Computed values

formula; space group; system; expt.; method; remark; result
alpha-Ga2O3; R-3c; H_O defect, substituted fraction x = 1/24; -; PBEsol; -; substitutional energy 5.3 eV
barium copper silicide Ba3Cu2Si4; C2/m; (001) slab, film thickness 8.7 Å; -; r2SCAN; -; "mean nearest-neighbour distance 2.669 angstrom; height difference between the highest and lowest nuclei in the film 6.327 angstrom; minimum distance between any two atoms 2.314 angstrom"
AgCu2I4; I-4; neutral Ag vacancy, 35-atom cell, from the pure elements; -; r2SCAN; -; defect formation energy 0.8 eV
zirconium titanium vanadium silicide ZrTi2VSi8; Amm2; -; -; HISS; -; N(E) within ~0.4 eV of E_F 0.259 states/eV per atom
elpasolite-type AlNaCs2F6(110) surface; -; film thickness 9.1 Å; -; PBEsol; -; valence band maximum below the vacuum level 7.2 eV
Rb2GeClBr3; Immm; neutral Vac_Cl defect, 35-atom host supercell; -; HSE06; -; "net spin magnetisation per cell 1 μ_B; maximum site-projected spin moment 0.135 μ_B"
monoclinic wolframite-type WCuO4(001) surface; P2/c; film thickness 10.0 Å; -; PBEsol; not the ground state; specific surface energy 0.9 J m⁻²
Al2PSb; I-42d; Sn_Sb defect, substituted fraction x = 1/16; -; MACE-MPA-0 (machine-learned potential); -; substitutional energy 0.7 eV
zirconium titanium oxide ZrTiO4; Pmc21; -; ZrTiO4 (Pbcn): refractive index 2.2 (film, at 500 nm); PBEsol; -; "threshold energy for strong absorption (10 per micrometer) 3.356 eV; reflectivity R(λ = 589 nm) 17.58 %; real refractive index (589 nm) 2.444; k at 589 nm 0.000; real refractive index (193 nm) 2.348"
mercury gallium selenide HgGa2Se2; C2/m; (010) slab, film thickness 5.6 Å; -; TM; -; electron affinity 4.3 eV
niobium oxide NbO; Pm-3m; Li_Nb defect, dopant: Li, 16.7%; -; LDA; -; N(E) within ~0.4 eV of E_F 0.394 states/eV per atom
intermetallic TaMoNiAl(110) surface; F-43m; film thickness 6.5 Å; -; vdW-DF3-opt2; -; calculated VBM–CBM gap 0.0 eV
cadmium tin telluride CdSn3Te4; Pm-3m; -; -; MACE-MPA-0 (machine-learned potential); -; "Hill shear modulus 19.44 GPa; polycrystalline Young's modulus (Hill) 49.85 GPa; largest normal-mode wavenumber at the simulation cell's Brillouin-zone center 72.56 cm^-1; ΔH_mix relative to SnTe (Fm-3m) and CdTe (Fm-3m) 5.516 meV per atom; ν_VRH 0.282; polycrystalline P-wave velocity 3.168 km s⁻¹"
In2SnS; I-42d; (110) surface, 4.4 Å film; -; r2SCAN; -; valence band maximum below the vacuum level 4.9 eV
intermetallic LaY2ScIn4(11-20) surface; R-3m; film thickness 13.1 Å; -; r2SCAN; -; N(E) within ~0.2 eV of E_F 0.761 states/eV per atom
intermetallic Ti2ZnSn; P4/mmm; Sb_Sn defect, substituted fraction x = 1/8; -; SevenNet-0 (machine-learned potential); -; substitutional energy -0.2 eV
Ta3TiV2C6; P3m1; neutral Ti vacancy, 48-atom cell, from the pure elements; -; r2SCAN; -; defect formation energy 6.4 eV
hafnium carbide Hf3C2; R-3m; (11-20) slab, film thickness 8.2 Å; -; PET-OMAD-S (machine-learned potential); -; specific surface energy 2.8 J m⁻²
Al4Ga6ScYN12; C2; -; -; PBEsol; doubtful: it relaxed to a cell whose proportions differ from the given one's by over 8%; m_e* 0.26 m₀
intermetallic CrRu2(100) surface; C2/m; film thickness 4.6 Å; -; PBEsol; -; N(E) within ~0.2 eV of E_F 1.237 states/eV per atom
Ti4GaC2As; P-6m2; -; -; SevenNet-0 (machine-learned potential); -; "Hill shear modulus 64.34 GPa; polycrystalline Young's modulus (Hill) 167.6 GPa; c11 218.8 GPa; c12 97.21 GPa; c13 106.3 GPa; c33 212.8 GPa"
Ti8N4O; P-4m2; P_N defect (site 2 of 3), substituted fraction x = 1/8; -; HSE06; -; substitutional energy 3.6 eV
intermetallic MgScRhPt; F-43m; -; -; MS-B86bl; doubtful: it includes the strain energy of another functional's geometry; formation energy from the elements -0.9 eV atom⁻¹
intermetallic Ta2Mo(100) surface; C2/m; film thickness 4.0 Å; -; PBEsol; doubtful; N(E) within ~0.2 eV of E_F 1.542 states/eV per atom